Compound & Symmetry & Case & Functional & Remark & Result \\
\hline
HfZrO$_4$ & Pc & pair made of Sr incorporated on the Hf sublattice and F incorporated on the O sublattice, an ordered alloy & HSE06 & the host may rearrange around F_O–Sr_Hf(+2) & magnetic moment (q = +2) 1 Bohr magnetons \\
alpha-Al$_2$O$_3$ & - & pair made of an O monovacancy and La incorporated on the Al sublattice & HSE06 & another spin is within 0.1 eV & magnetic moment (q = -2) 0 Bohr magnetons \\
monoclinic HfO$_2$ & P2$_1$/c & O monovacancy & HSE06 & - & magnetic moment (q = +2) 0 Bohr magnetons; magnetic moment (q = +1) 1 Bohr magnetons; magnetic moment (q = 0) 0 Bohr magnetons; magnetic moment (q = -1) 1 Bohr magnetons \\
baddeleyite (ZrO$_2$) & - & pair made of an O monovacancy and Ga incorporated on the Zr sublattice & HSE06 & - & magnetic moment (q = +2) 1 Bohr magnetons; magnetic moment (q = +1) 0 Bohr magnetons; magnetic moment (q = -1) 0 Bohr magnetons; magnetic moment (q = -2) 1 Bohr magnetons; magnetic moment (q = -3) 0 Bohr magnetons \\